[PET-MAD, on structures that it relaxed and DFT didn't] orthorhombic BaGe₂, (210) face (remark: on (210), next to Ba and Ge): barrier to splitting gaseous H2 by a learned potential, which relaxed the structures = 0.89 eV, barrier to splitting adsorbed H2 by a learned potential, which relaxed the structures = 0.99 eV, transition-state energy for splitting H2 by a learned potential, which relaxed the structures = 0.89 eV, energy of H2's fragments side by side by a learned potential, which relaxed the structures = 0.41 eV
[PET-MAD, on structures that it relaxed and DFT didn't] Zr₅TiN₆ (space group C2/m), (131) face (remark: on (131), next to N and Zr): barrier to splitting gaseous H2 by a learned potential, which relaxed the structures = 0.73 eV, transition-state energy for splitting H2 by a learned potential, which relaxed the structures = 0.73 eV, energy of H2's fragments side by side by a learned potential, which relaxed the structures = 0.58 eV
[PET-MAD, on structures that it relaxed and DFT didn't] UNiRu₂ (space group P4/mmm), (112) face (remark: on (112), with the saddle 0.61 eV below the gas): barrier to splitting gaseous H2 by a learned potential, which relaxed the structures = 0.00 eV
[PET-MAD, on structures that it relaxed and DFT didn't] ScHfN2 (space group R-3m), (10-14) surface (remark: on (10−14), next to Hf and N): barrier to splitting gaseous H2 by a learned potential, which relaxed the structures = 0.74 eV, barrier to splitting adsorbed H2 by a learned potential, which relaxed the structures = 0.81 eV, transition-state energy for splitting H2 by a learned potential, which relaxed the structures = 0.74 eV, energy of H2's fragments side by side by a learned potential, which relaxed the structures = 0.57 eV
[PET-MAD, on structures that it relaxed and DFT didn't] MgZr₂Cu (space group P4mm), (001) face (remark: on the Cu side of (001), next to Cu): barrier to splitting gaseous H2 by a learned potential, which relaxed the structures = 0.25 eV, barrier to splitting adsorbed H2 by a learned potential, which relaxed the structures = 0.31 eV, transition-state energy for splitting H2 by a learned potential, which relaxed the structures = 0.25 eV
[PET-MAD, on structures that it relaxed and DFT didn't] SrP2 (space group P21/c), (010) surface (remark: on (010), next to P and Sr): barrier to splitting gaseous H2 by a learned potential, which relaxed the structures = 0.50 eV, barrier to splitting adsorbed H2 by a learned potential, which relaxed the structures = 0.59 eV, transition-state energy for splitting H2 by a learned potential, which relaxed the structures = 0.50 eV, energy of H2's fragments side by side by a learned potential, which relaxed the structures = 0.38 eV